formula & space group & system & theory & remark & result \\
\hline
non-crystalline In-Ga oxide of metal composition In:Ga = 1:5 & - & Ga atom (bonded to 5 O; 3.60 Å from the defect) at an O vacancy with one H 2.2 Å away (charge -1; as H on metal; the missing O was bonded to 3 Ga; the metals nearest to the vacant site are Ga at 1.5 Å, Ga at 1.6 Å, Ga at 2.2 Å, In at 3.2 Å and Ga at 3.4 Å) & HSE06 on r²SCAN geometries & such values missed their lab check; a learned potential made the glass; metals trap two of the electrons, and in HSE06 such forms are almost never as stable as charge +1; the sign means little, as η is near 1 & quadrupole coupling C_Q of ⁷¹Ga 12.8 MHz \\
α-cristobalite SiO2(101) with 4.9 single silanols per nm² & - & band of the free O-H stretch of hydrogen-bonded OH2 bonded to Y (one mode per cell) at the reacting site before the step Y-O-H* + HfCl4 → Y-O-HfCl3* + HCl (earlier: YCp3 binds at O-H and loses Cp as CpH, then H2O replaces the grafted group's Cp with OH, releasing CpH (twice)), 1.6 nm² cell & r²SCAN+rVV10 & one OH had gained or lost an atom beforehand, which the equation doesn't show & mean length of the stretching bonds 0.963 Å \\
sinoite (Si2ON2) & - & B_O & DFT-HSE06 & - & distance from the B atom to its nearest neighbour, Si (charge -3) 1.83 Å; displacement of the B atom from the lattice site (charge -3) 0.67 Å \\
H2* on Si-terminated RhSi(011) (MnP prototype, b < a < c) at a preadsorbed F coverage of 18.9 nm⁻² & - & A = 1.58 nm² & optB88-vdW//rev-vdW-DF2 & the same calculation in rev-vdW-DF2 missed its lab check on clean surfaces; the surface itself rearranges; the layer rearranges into a lower form than its reference; an adsorbed state may be short-lived; the layer has a lower arrangement that the search missed; may include a further rebuilding of the surface & adsorption energy (negative if bound) -0.09 eV; change in adsorption energy from the clean surface (positive if weaker) -0.02 eV \\
amorphous In-Ga oxide (In:Ga = 3:1) & - & Ga atom (with a share of the trapped electrons; neighbours O at 1.86, 1.92 and 2.02 Å; nearest metal In at 2.68 Å; 2.37 Å from the defect) at interstitial H (charge -1; as a hydroxyl; nearest metals Ga at 2.3 Å, Ga at 2.4 Å, In at 2.8 Å, In at 3.0 Å and In at 3.1 Å) & HSE06 on r²SCAN geometries & such values missed their lab check; a learned potential made the glass; it may ionize in a larger cell; metals trap two of the electrons, and in HSE06 such forms are almost never as stable as charge +1 & quadrupole coupling C_Q of ⁷¹Ga -18.5 MHz; field-gradient asymmetry η 0.56 \\
4H-SiC & P63mc, hexagonal & Cl_C–F_i pair, at a cubic (k) C lattice site, total spin moment 0 μB in the +2 charge state and 1 μB in the +1 charge state & HISS & such barriers missed their lab check, and real ones can be far lower & classical capture barrier from the configuration-coordinate curves (hole capture at charge +1) 1.75 eV; Marcus capture barrier (hole capture at charge +1) 1.68 eV \\
step Ru(acac)2(CO)2* → Ru(acac)2(CO)* + CO* on the (10-15) face of ruthenium precovered by 5.9 O atoms per nm² & - & 1.69 nm² cell, acac: acetylacetonate & harmonic transition-state theory on RPBE//rev-vdW-DF2 & the layer rearranges into a higher form than its reference, and a lower one may exist; the search may have missed a lower arrangement of the layer; any barrier to entering the layer is left out; may be too fast, as any rise to the separated fragments isn't counted & log10 of the reaction probability per collision from the gas (300 °C, if the layer doesn't block it) -23.6 \\
gas-phase abstraction Ru(MeCp)2 + O → Ru(cyclo[C(CH2)CHCHCHCH])(MeCp) + OH & - & - & PW6B95-D3(BJ)//ωB97X-D3(BJ) & the same calculation in ωB97M-V missed its lab check on transition metals' reaction enthalpies & reaction enthalpy at 298 K -44.2 kJ/mol \\
the reaction CCCH2CH2C(O)O* → CCCH2CH2CO* + O* on Ir(100) & - & - & rev-vdW-DF2 & - & C-O distance in the transition state (breaking bond) 1.86 Å; magnitude of the transition state's imaginary frequency (rigid slab) 347 cm-1; net Bader charge on the adsorbate in the transition state -1.28 e; zero-point correction to the forward barrier -0.07 eV \\
amorphous 3:1:1 indium-gallium-zinc oxide & - & nearest metal to an H on metal at an O vacancy holding two H (charge +2) & HSE06 ΔSCF on r²SCAN geometries & not checked against measurements; a learned potential made the glass; without the cell's charged background, about 0.2 eV higher per unit of positive charge & core-level In 3d binding-energy shift (relative to its element's mean in the defect-free film, mean over 4 sites where that is In) 0.16 eV; core-level In 3d binding-energy shift (relative to its element's mean in the defect-free film, lowest of 4 sites where that is In) -0.08 eV; core-level In 3d binding-energy shift (relative to its element's mean in the defect-free film, highest of 4 sites where that is In) 0.52 eV \\
bimolecular gas-phase exchange RhF6 + Ga(CH3)3 → Rh(CH3)F5 + Ga(CH3)2F & - & - & ωB97X-D3(BJ) & a species has a lower, rearranged form; a species is a high-lying quartet, not what would really form & Rh-C distance (new bond in the first product) 2.12 Å; Rh-C Mayer bond order (new bond in the first product) 0.80; Hirshfeld charge on the Rh in the first product 0.90 e \\
(110)-stacked superlattice of perovskite-structured SrTiO3 and SrHfO3 & - & (2,2) stacking, σ = 0, Pc, pseudocubic setting, a ≤ b & r²SCAN+rVV10 & not checked against measurements; omits the quantum motion that keeps real SrTiO3 non-polar & mean polar displacement of Ti along a 0.006 Å; mean polar displacement of Ti along b 0.006 Å; mean polar displacement of Ti along c 0.144 Å \\
Ru in place of one Mo atom 4.6 Å below the Mo/Si-terminated tetragonal MoSi2(110) surface & - & - & BEEF-vdW on rescaled rev-vdW-DF2 geometries & the same calculation in rev-vdW-DF2 missed its lab check on pure metals & substitution energy (Ru taken from solid Ru, Mo returned to solid Mo) 0.37 eV \\
rutile SnO2 & P42/mnm, tetragonal & Pd_Sn, energetically preferred configuration in each charge state & DFT-HSE06 & not checked against measurements & relaxation volume (charge -1, Fermi level at the valence band top) 0.0 Å³; relaxation volume (charge -1, Fermi level at the conduction band bottom) -8.8 Å³ \\
ZrSiO4 & I41/amd & Al on Si's site next to a vacancy of O, charge +2, spin 1/2, about C1 symmetry, nucleus: Al with 4 O at 1.69 to 1.85 Å, part of the defect, 2.83 Å from the atom with the most spin & r²SCAN on HSE06 geometries & - & quadrupole coupling eQVzz/h of ²⁷Al -18.0 MHz; net spin on the atom (in its Voronoi cell) -0.001 electrons \\
hydroxylated monoclinic ZrO2(-111), with 2.3 terminal OH, 2.3 bridging OH and 2.3 H2O per nm² & - & etch step *Zr + *OH + HF(g) + NH3(g) → *Zr-F + H2O(g) + NH3(g) (HF turning OH into H2O, with NH3 as the proton's relay), 1.33 nm² cell & r²SCAN+rVV10 & - & change in the cell's outward dipole (after the step, with any gaseous product gone, from the surface before the step) 0.02 e Å \\
wurtzite-type ZnO containing Sc at 12.5% of cation sites and charge-balancing cation vacancies at 6.25% of cation sites & - & cell and ions relaxed to zero stress, single Zn39Sc6O48 SQS cell & r²SCAN+rVV10 & - & effective coordination number of Zn 4.0; mean bond length of Zn 1.967 Å; effective coordination number of Sc 4.1; mean bond length of Sc 2.002 Å; effective coordination number of O 3.7; mean bond length of O 1.971 Å \\
the gas-phase dissociative electron attachment e⁻ + MnCp(CO)(PH3) → MnCp(PH3)⁻ (as loosely held pieces) + CO & - & - & ωB97M-V//ωB97X-D3(BJ) & not checked against measurements; a ground state's spin is unsure & thermochemical threshold energy at 0 K 0.30 eV \\
alpha-Al2O3 & R-3c, rhombohedral & Zr_Al–H_i pair, charge -2, spin 1, about C3 symmetry, nucleus: Al with 1 H at 1.61 Å and 6 O at 1.88 to 2.15 Å, 3.4 Å from the atom with the most spin & DD-PBE0 on HSE06 geometries & the isotropic part lacks core polarization & isotropic ²⁷Al hyperfine coupling a -5.66 MHz; axial ²⁷Al hyperfine coupling b (A∥ = a + 2b) -0.08 MHz \\
zinc-blende GaAs & F-43m & Pt on Ga's site, charge +1, no free-carrier scattering, 1e20 defects/cm³ & r²SCAN + T-matrix and Boltzmann transport & this method missed its lab check on dopants that give free carriers; the defect's scattering is probably a little low; rough, as its electronic state depends on the k-points; rough, as its distortion may be an artifact of one k-point; sensitive to a small gap between the defect's levels & lattice thermal conductivity at 300 K (with only the defect's force-constant change) 15.1 W/(m K) \\
non-crystalline In-Zn oxide of metal composition In:Zn = 1:3 & - & Zn atom (bonded to 4 O; 3.54 Å from the defect) at interstitial H (charge +1; as a hydroxyl; nearest metals Zn at 2.4 Å, In at 2.5 Å, Zn at 2.5 Å, In at 2.6 Å and Zn at 3.0 Å) & DFT-r2SCAN & not checked against measurements; a learned potential made the glass; without the cell's charged background, about 0.2 eV higher per unit of positive charge; with the core hole its sign may differ & initial-state Zn 1s binding-energy shift (relative to its element's mean in the defect-free film) 0.27 eV; initial-state Zn 1s binding-energy shift (relative to the same atom without the defect) -0.01 eV \\
cubic GaP & - & Cr_Ga, charge state -1, 4 unpaired electrons, free-carrier scattering neglected & r²SCAN + T-matrix and Boltzmann transport & this method missed its lab check on dopants that give free carriers; the defect's scattering is probably a little low; leaves out scattering by the defect's spin or reorientation; rough, as its electronic state depends on the k-points & threshold defect concentration (lowering the lattice thermal conductivity at 300 K by 10%) 5e+17 cm⁻³; threshold defect concentration (lowering the lattice thermal conductivity at 300 K by 50%) 1.1e+19 cm⁻³ \\
amorphous In-Ga-Zn oxide (In:Ga:Zn = 2:1:3) & - & 90 O atoms, defect-free, quenched sample 5 & HSE06 on r²SCAN geometries & such values missed their lab check; a learned potential made the glass & mean size of the quadrupole coupling C_Q of ¹⁷O (over all) 3.33 MHz; mean size of the quadrupole coupling C_Q of ¹⁷O (over the 31 bonded to 3 metals) 4.79 MHz; mean size of the quadrupole coupling C_Q of ¹⁷O (over the 58 bonded to 4 metals) 2.58 MHz \\
the reaction Rh(CH2CHCH2)3* → Rh(CH2CHCH2)2(CH2CHCH)* + H* on Rh(211) precovered with 11.2 H per nm² & - & 1.78 nm² cell & rev-vdW-DF2 & this method missed its lab check on clean surfaces' barriers; only an estimate, as no saddle converged & activation barrier from the adsorbed reactant 0.26 eV; energy of the transition state less that on the clean surface, both relative to the gas 1.55 eV \\